r2SCAN run on Au3Al (space group Pm-3m) finished: transport spin polarization (negative if minority spins dominate) = 0.00 %, smallest unscreened plasma frequency for any polarisation direction = 8.62 eV, largest principal value of the plasma frequency tensor = 8.62 eV, resistivity–MFP product = 8.5 10⁻¹⁶ Ω m², ρλ along the best axis = 8.5 10⁻¹⁶ Ω m², worst-axis ρλ product = 8.5 10⁻¹⁶ Ω m²
r2SCAN run on Cu2Ga8Na (space group I4/mmm, tetragonal) finished: transport spin polarization (negative if minority spins dominate) = 0.00 %, smallest unscreened plasma frequency for any polarisation direction = 3.90 eV, largest principal value of the plasma frequency tensor = 6.91 eV, resistivity–MFP product = 13.8 10⁻¹⁶ Ω m², ρλ along the best axis = 10.8 10⁻¹⁶ Ω m², worst-axis ρλ product = 29.8 10⁻¹⁶ Ω m²
r2SCAN run on Au4Sb3 (space group R-3m) finished: transport spin polarization (negative if minority spins dominate) = 0.00 %, smallest unscreened plasma frequency for any polarisation direction = 7.43 eV, largest principal value of the plasma frequency tensor = 8.33 eV, resistivity–MFP product = 8.9 10⁻¹⁶ Ω m², ρλ along the best axis = 8.3 10⁻¹⁶ Ω m², worst-axis ρλ product = 10.3 10⁻¹⁶ Ω m²
r2SCAN run on AlCu5Zn4 (space group P4/m, tetragonal) finished: transport spin polarization (negative if minority spins dominate) = 0.00 %, smallest unscreened plasma frequency for any polarisation direction = 8.04 eV, largest principal value of the plasma frequency tensor = 8.36 eV, resistivity–MFP product = 9.1 10⁻¹⁶ Ω m², ρλ along the best axis = 9.0 10⁻¹⁶ Ω m², worst-axis ρλ product = 9.4 10⁻¹⁶ Ω m²
r2SCAN run on Be2Cu6Si3 (space group Ibam, orthorhombic) finished: transport spin polarization (negative if minority spins dominate) = 0.00 %, smallest unscreened plasma frequency for any polarisation direction = 3.78 eV, largest principal value of the plasma frequency tensor = 4.98 eV, resistivity–MFP product = 16.2 10⁻¹⁶ Ω m², ρλ along the best axis = 13.2 10⁻¹⁶ Ω m², worst-axis ρλ product = 20.8 10⁻¹⁶ Ω m²
r2SCAN run on Ba2CdO6Ta (space group Fm-3m, cubic) finished: transport spin polarization (negative if minority spins dominate) = 0.00 %, smallest unscreened plasma frequency for any polarisation direction = 2.93 eV, largest principal value of the plasma frequency tensor = 2.93 eV, resistivity–MFP product = 20.3 10⁻¹⁶ Ω m², ρλ along the best axis = 20.3 10⁻¹⁶ Ω m², worst-axis ρλ product = 20.3 10⁻¹⁶ Ω m²
r²SCAN+rVV10 run on In4As3Te (space group I-42m) finished: transport spin polarization (negative if minority spins dominate) = 0.00 %, r.m.s. velocity on the Fermi surface = 7.05 10⁵ m/s, smallest unscreened plasma frequency for any polarisation direction = 3.28 eV, resistivity–MFP product = 29.0 10⁻¹⁶ Ω m², ρλ along the best axis = 28.0 10⁻¹⁶ Ω m², worst-axis ρλ product = 31.2 10⁻¹⁶ Ω m²
r2SCAN run on Hf3TaC4 (space group Pm-3m) finished: transport spin polarization (negative if minority spins dominate) = 0.00 %, smallest unscreened plasma frequency for any polarisation direction = 5.33 eV, largest principal value of the plasma frequency tensor = 5.33 eV, resistivity–MFP product = 15.0 10⁻¹⁶ Ω m², ρλ along the best axis = 15.0 10⁻¹⁶ Ω m², worst-axis ρλ product = 15.0 10⁻¹⁶ Ω m²
r²SCAN+rVV10 run on B1 yttrium monotelluride finished: transport spin polarization (negative if minority spins dominate) = 0.00 %, r.m.s. velocity on the Fermi surface = 8.28 10⁵ m/s, smallest unscreened plasma frequency for any polarisation direction = 5.93 eV, resistivity–MFP product = 12.0 10⁻¹⁶ Ω m², ρλ along the best axis = 12.0 10⁻¹⁶ Ω m², worst-axis ρλ product = 12.0 10⁻¹⁶ Ω m²
r2SCAN run on B4Fe2Mn (space group Immm, orthorhombic) finished: transport spin polarization (negative if minority spins dominate) = 0.00 %, smallest unscreened plasma frequency for any polarisation direction = 2.01 eV, largest principal value of the plasma frequency tensor = 3.26 eV, resistivity–MFP product = 21.9 10⁻¹⁶ Ω m², ρλ along the best axis = 15.7 10⁻¹⁶ Ω m², worst-axis ρλ product = 34.1 10⁻¹⁶ Ω m²
r²SCAN+rVV10 run on Au2Zn3 (space group Cmcm, orthorhombic) finished: transport spin polarization (negative if minority spins dominate) = 0.00 %, r.m.s. velocity on the Fermi surface = 12.29 10⁵ m/s, smallest unscreened plasma frequency for any polarisation direction = 6.29 eV, resistivity–MFP product = 11.2 10⁻¹⁶ Ω m², ρλ along the best axis = 8.8 10⁻¹⁶ Ω m², worst-axis ρλ product = 15.1 10⁻¹⁶ Ω m²
r2SCAN run on Ca2AsS (space group R-3m) finished: transport spin polarization (negative if minority spins dominate) = 0.00 %, smallest unscreened plasma frequency for any polarisation direction = 0.22 eV, largest principal value of the plasma frequency tensor = 3.90 eV, resistivity–MFP product = 23.1 10⁻¹⁶ Ω m², ρλ along the best axis = 15.5 10⁻¹⁶ Ω m², r.m.s. velocity on the Fermi surface = 4.26 10⁵ m/s
r²SCAN+rVV10 run on Ag2Sn (space group P-3m1, trigonal) finished: transport spin polarization (negative if minority spins dominate) = 0.00 %, r.m.s. velocity on the Fermi surface = 12.86 10⁵ m/s, smallest unscreened plasma frequency for any polarisation direction = 7.25 eV, resistivity–MFP product = 10.2 10⁻¹⁶ Ω m², ρλ along the best axis = 9.5 10⁻¹⁶ Ω m², worst-axis ρλ product = 12.0 10⁻¹⁶ Ω m²
r2SCAN run on C40 tantalum disilicide (space group P6222, hexagonal) finished: transport spin polarization (negative if minority spins dominate) = 0.00 %, smallest unscreened plasma frequency for any polarisation direction = 3.34 eV, largest principal value of the plasma frequency tensor = 4.20 eV, resistivity–MFP product = 19.7 10⁻¹⁶ Ω m², ρλ along the best axis = 19.5 10⁻¹⁶ Ω m², worst-axis ρλ product = 20.3 10⁻¹⁶ Ω m²
r2SCAN run on LiN4Ti3 (space group Pm-3m, cubic) finished: transport spin polarization (negative if minority spins dominate) = 0.00 %, smallest unscreened plasma frequency for any polarisation direction = 4.77 eV, largest principal value of the plasma frequency tensor = 4.77 eV, resistivity–MFP product = 15.9 10⁻¹⁶ Ω m², ρλ along the best axis = 15.9 10⁻¹⁶ Ω m², worst-axis ρλ product = 15.9 10⁻¹⁶ Ω m²
r2SCAN run on Mg3Ru4Th (space group R-3m, rhombohedral) finished: transport spin polarization (negative if minority spins dominate) = 0.00 %, smallest unscreened plasma frequency for any polarisation direction = 2.39 eV, largest principal value of the plasma frequency tensor = 3.45 eV, resistivity–MFP product = 14.5 10⁻¹⁶ Ω m², ρλ along the best axis = 12.5 10⁻¹⁶ Ω m², worst-axis ρλ product = 21.9 10⁻¹⁶ Ω m²